Formula  System  Method  Remark  Result
*C$_{2}$H$_{4}$ → *CH$_{2}$CH + *H over Ru(0001)  -  harmonic transition-state theory on optB88-vdW//rev-vdW-DF2  the same calculation in rev-vdW-DF2 missed its lab check on barriers  log10 of the forward rate coefficient in s⁻¹ at 200 °C 10.9; log10 of the forward rate coefficient in s⁻¹ at 300 °C 11.3; log10 of the forward rate coefficient in s⁻¹ at 400 °C 11.6; base-10 logarithm of the per-site reverse rate constant in s⁻¹ at 300 °C and unit coverages 7.9; log10 of the reactive uptake coefficient per gas-surface collision at T = 300 °C 0.0
the reaction CCHCHCCCHO* → CCHCHCCCO* + H* on Rh(211)  -  harmonic transition-state theory on optB88-vdW//rev-vdW-DF2  the same calculation in rev-vdW-DF2 missed its lab check on barriers  log10 of the forward rate coefficient in s⁻¹ at 200 °C 6.1; log10 of the forward rate coefficient in s⁻¹ at 300 °C 7.3; log10 of the forward rate coefficient in s⁻¹ at 400 °C 8.1; base-10 logarithm of the per-site reverse rate constant in s⁻¹ at 300 °C and unit coverages 7.3
elementary step acac* + NH$_{3}$* -> Hacac* + NH$_{2}$* on the Pt(111) surface  Hacac: acetylacetone (enol), acac: acetylacetonate  harmonic transition-state theory on rev-vdW-DF2  this method missed its lab check on barriers; the barrier may be too low, as DFT didn't follow the whole path  log10 k$_{fwd}$ (s⁻¹ per site, unit coverages) at 200 °C 2.6; log10 k$_{fwd}$ (s⁻¹ per site, unit coverages) at 300 °C 4.3; log10 k$_{fwd}$ (s⁻¹ per site, unit coverages) at 400 °C 5.5; base-10 logarithm of the per-site reverse rate constant in s⁻¹ at 300 °C and unit coverages 8.1
the reaction Mo((CH3)3CN)2(NH2)* → Mo((CH3)3CNH)((CH3)3CN)(NH)* on Mo/N-terminated β-Mo2N(001)  -  harmonic transition-state theory on optB88-vdW//rev-vdW-DF2  the same calculation in rev-vdW-DF2 missed its lab check on barriers; the program warned about an electronic state  log10 of the forward rate coefficient in s⁻¹ at 200 °C 0.4; log10 of the forward rate coefficient in s⁻¹ at 300 °C 2.7; log10 of the forward rate coefficient in s⁻¹ at 400 °C 4.4; log10 k$_{r}$ (s⁻¹) for the reverse reaction at 300 °C 4.0